Relaxed structures from a DFT study of Ni(Me-amd)2 adsorbed on Al/Ni-terminated NiAl(110) precovered with 4.9 CN per nm²

They can include metastable forms and reference structures, such as a clean host or a free molecule. Learned potentials proposed many of the starting structures, and made any amorphous part.

A slab (Al56C16H18N12Ni57), relaxed in rev-vdW-DF2 with the first 56 atoms held:
159
Lattice="14.112 0 0 -4.704 11.6418 0 0 0 25" pbc="T T F"
Ni 0 0 6
Ni 7.056 0 6
Al 4.704 0.832 6
Al 11.76 0.832 6
Ni 2.352 1.663 6
Ni 9.408 1.663 6
Al 0 2.495 6
Al 7.056 2.495 6
Ni 4.704 3.326 6
Ni 11.76 3.326 6
Al 2.352 4.158 6
Al 9.408 4.158 6
Ni 0 4.989 6
Ni 7.056 4.989 6
Al -2.352 5.821 6
Al 4.704 5.821 6
Ni 2.352 6.652 6
Ni 9.408 6.652 6
Al 0 7.484 6
Al 7.056 7.484 6
Ni -2.352 8.316 6
Ni 4.704 8.316 6
Al 2.352 9.147 6
Al 9.408 9.147 6
Ni 0 9.979 6
Ni 7.056 9.979 6
Al -2.352 10.81 6
Al 4.704 10.81 6
Ni 3.528 0 8.037
Ni 10.584 0 8.037
Al 1.176 0.832 8.037
Al 8.232 0.832 8.037
Ni 5.88 1.663 8.037
Ni 12.936 1.663 8.037
Al 3.528 2.495 8.037
Al 10.584 2.495 8.037
Ni 1.176 3.326 8.037
Ni 8.232 3.326 8.037
Al -1.176 4.158 8.037
Al 5.88 4.158 8.037
Ni 3.528 4.989 8.037
Ni 10.584 4.989 8.037
Al 1.176 5.821 8.037
Al 8.232 5.821 8.037
Ni -1.176 6.652 8.037
Ni 5.88 6.652 8.037
Al 3.528 7.484 8.037
Al 10.584 7.484 8.037
Ni 1.176 8.316 8.037
Ni 8.232 8.316 8.037
Al -1.176 9.147 8.037
Al 5.88 9.147 8.037
Ni -3.528 9.979 8.037
Ni 3.528 9.979 8.037
Al 1.176 10.81 8.037
Al 8.232 10.81 8.037
Al 4.718 0.815 10.031
Al 11.722 0.82 10.013
Al 0.026 2.502 10.046
Al 7.086 2.506 10.027
Al 2.374 4.159 9.992
Al 9.406 4.151 10.001
Al 11.755 5.802 10.03
Al -0.026 7.479 10.016
Al 7.072 7.489 10.006
Al 2.355 9.159 10.013
Al 9.401 9.162 10.006
Al -2.364 10.77 10.03
Al 4.715 10.809 10.039
Ni 0.012 0.028 10.101
Ni 11.747 3.284 10.094
Ni -0.006 4.974 10.089
Ni 7.067 5.026 10.067
Al 4.704 5.802 10.057
Ni 0.008 9.979 10.087
Ni 7.047 9.963 10.079
Ni 7.112 0.053 10.159
Ni 9.419 1.648 10.225
Ni 2.362 1.655 10.187
Ni 4.709 3.308 10.162
Ni 2.398 6.678 10.159
Ni 9.414 6.657 10.178
Ni -2.43 8.226 10.154
Ni 4.683 8.315 10.169
Ni 12.805 1.648 11.918
Ni 8.279 3.381 11.944
Ni 10.558 4.934 11.912
Ni 6.026 6.687 11.944
Ni 10.546 0.002 12.039
Ni 5.977 1.721 12.027
Ni 1.263 3.525 12.008
Ni -1.201 6.646 12.05
Ni 1.055 8.345 11.954
Ni 8.276 8.27 11.958
Ni -3.519 9.896 11.991
Ni 3.513 10.062 12.011
Al 1.196 10.779 12.05
Al 8.16 10.908 12.048
Ni -1.287 11.565 11.995
Al 6.016 4.105 12.112
Al -1.261 4.224 12.105
Ni 3.32 4.989 12.072
Al 1.079 5.928 12.09
Al -1.23 9.117 12.083
Al 1.201 0.712 12.178
Al 3.635 2.354 12.17
Al 3.508 7.543 12.177
Al 5.952 9.085 12.175
Al 10.559 2.491 12.42
Al 8.287 5.83 12.415
Al 8.26 0.944 12.492
Al 10.607 7.374 12.462
C -0.279 2.884 13.196
C 5.046 5.42 13.209
C 5.051 0.724 13.262
C 8.936 9.303 13.3
C 2.658 3.759 13.428
C 2.618 9.168 13.359
N 0.216 1.785 13.464
N 4.426 6.444 13.51
C 5.861 10.707 13.623
N 0.002 11.281 13.736
C -0.778 6.098 13.778
N 9.244 10.386 13.781
N 2.018 8.268 13.913
Ni 9.439 4.196 14.012
N 3.101 2.954 14.204
N 5.901 9.74 14.325
N 10.454 7.331 14.437
N 8.459 1.059 14.474
N 10.315 2.527 14.455
N 8.592 5.874 14.47
H -2.143 8.786 14.491
H 2.282 11.213 14.635
H 12.183 3.504 14.65
H 6.72 4.927 14.689
N -0.549 5.757 14.884
C 9.365 1.766 15.126
C 9.544 6.656 15.115
C -2.751 8.204 15.197
C 7.546 0.242 15.285
C 11.513 2.889 15.256
C 7.387 5.564 15.279
H 6.84 6.487 15.534
H 12.062 1.985 15.565
H 6.814 0.865 15.826
H -2.054 7.623 15.818
H -3.313 8.927 15.806
H 3.393 11.252 15.996
H 11.27 3.495 16.141
H 7.621 5.008 16.199
C 9.422 1.693 16.63
C 9.478 6.794 16.613
H 9.991 0.799 16.941
H 8.845 7.657 16.883
H 10.474 6.966 17.032
H 8.418 1.608 17.057
H 9.911 2.566 17.069
H 9.052 5.908 17.091

A slab (Al56C16H18N12Ni57), relaxed in rev-vdW-DF2 with the first 56 atoms held:
159
Lattice="14.112 0 0 -4.704 11.6418 0 0 0 25" pbc="T T F"
Ni 0 0 6
Ni 7.056 0 6
Al 4.704 0.832 6
Al 11.76 0.832 6
Ni 2.352 1.663 6
Ni 9.408 1.663 6
Al 0 2.495 6
Al 7.056 2.495 6
Ni 4.704 3.326 6
Ni 11.76 3.326 6
Al 2.352 4.158 6
Al 9.408 4.158 6
Ni 0 4.989 6
Ni 7.056 4.989 6
Al -2.352 5.821 6
Al 4.704 5.821 6
Ni 2.352 6.652 6
Ni 9.408 6.652 6
Al 0 7.484 6
Al 7.056 7.484 6
Ni -2.352 8.316 6
Ni 4.704 8.316 6
Al 2.352 9.147 6
Al 9.408 9.147 6
Ni 0 9.979 6
Ni 7.056 9.979 6
Al -2.352 10.81 6
Al 4.704 10.81 6
Ni 3.528 0 8.037
Ni 10.584 0 8.037
Al 1.176 0.832 8.037
Al 8.232 0.832 8.037
Ni 5.88 1.663 8.037
Ni 12.936 1.663 8.037
Al 3.528 2.495 8.037
Al 10.584 2.495 8.037
Ni 1.176 3.326 8.037
Ni 8.232 3.326 8.037
Al -1.176 4.158 8.037
Al 5.88 4.158 8.037
Ni 3.528 4.989 8.037
Ni 10.584 4.989 8.037
Al 1.176 5.821 8.037
Al 8.232 5.821 8.037
Ni -1.176 6.652 8.037
Ni 5.88 6.652 8.037
Al 3.528 7.484 8.037
Al 10.584 7.484 8.037
Ni 1.176 8.316 8.037
Ni 8.232 8.316 8.037
Al -1.176 9.147 8.037
Al 5.88 9.147 8.037
Ni -3.528 9.979 8.037
Ni 3.528 9.979 8.037
Al 1.176 10.81 8.037
Al 8.232 10.81 8.037
Al 4.685 0.832 10.029
Al 11.727 0.806 10.019
Al 0.007 2.485 9.998
Al 7.066 2.511 9.975
Al 9.438 4.144 9.998
Al 2.37 4.17 10.034
Al 4.721 5.836 10.013
Al 11.756 5.823 10.043
Al -0.011 7.495 10.037
Al 7.05 7.493 10.026
Al 9.383 9.131 10.005
Al 2.353 9.167 10.007
Al -2.334 10.813 10.035
Al 4.694 10.811 10.048
Ni 7.05 0.003 10.099
Ni 9.385 1.632 10.082
Ni 11.785 3.315 10.094
Ni 4.735 3.352 10.128
Ni -0.014 4.98 10.145
Ni 7.08 4.987 10.101
Ni 9.357 6.588 10.137
Ni 2.392 6.679 10.14
Ni -2.328 8.335 10.136
Ni 9.404 11.634 10.123
Ni 2.356 1.663 10.174
Ni 4.687 8.336 10.188
Ni 0.027 9.998 10.223
Ni 6.999 9.952 10.159
Ni 8.241 3.325 11.848
Ni 12.872 1.634 11.907
Ni 5.94 1.759 11.876
Ni 1.194 3.249 11.915
Ni 5.937 6.623 11.907
Ni 1.279 8.249 11.949
Ni -3.479 9.896 11.919
Ni 3.541 9.98 11.944
Ni 10.526 4.929 12.024
Ni 3.684 5.037 11.979
Al 10.598 7.402 12.041
Ni 8.238 8.22 12.01
Al 10.572 2.451 12.087
Al 1.149 5.849 12.096
Ni -1.152 6.634 12.07
Al 8.144 10.861 12.087
Ni -1.185 11.634 12.083
Ni 5.837 11.594 12.056
Al 1.216 0.685 12.219
Al 3.639 2.41 12.179
Al -1.247 4.231 12.165
Al 1.138 11.027 12.21
Al 8.157 0.933 12.267
Al -1.161 9.207 12.278
Al 6.007 4.154 12.374
Al 8.225 5.793 12.445
Al 3.624 7.464 12.37
Al 5.887 9.082 12.424
C -0.399 2.868 13.346
C 2.107 4.578 13.271
C 9.1 9.236 13.263
C 1.91 9.27 13.305
N 0.263 1.84 13.472
N 2.825 3.605 13.512
C 9.756 0.413 13.659
C 10.623 4.102 13.691
C -1.193 7.525 13.683
N 9.441 10.35 13.671
N 2.212 10.326 13.835
C 3.267 0.417 13.872
Ni 5.003 5.865 14.05
N 8.953 0.841 14.429
H 5.08 2.531 14.412
N 6.167 4.35 14.38
N 8.086 5.727 14.41
N 3.9 7.421 14.379
N -1.221 8.51 14.358
N 5.688 8.979 14.4
H 1.925 6.682 14.551
H 9.885 6.804 14.551
H 7.049 10.571 14.583
N 10.696 3.583 14.751
N 3.149 0.713 15.005
C 5.582 3.199 15.122
C 7.151 5.055 15.062
C 4.851 8.187 15.052
C 9.092 6.432 15.211
C 2.723 7.038 15.209
C 6.576 9.818 15.218
H 6.383 2.607 15.59
H 8.659 7.304 15.73
H 2.334 7.914 15.75
H 7.377 9.226 15.691
H 4.834 3.496 15.872
H 9.572 5.762 15.938
H 2.946 6.229 15.921
H 6.015 10.363 15.99
C 7.206 4.95 16.562
C 4.846 8.182 16.559
H 7.987 4.224 16.853
H 4.297 9.06 16.941
H 6.255 4.617 16.986
H 7.475 5.914 17.012
H 4.37 7.285 16.964
H 5.867 8.24 16.953
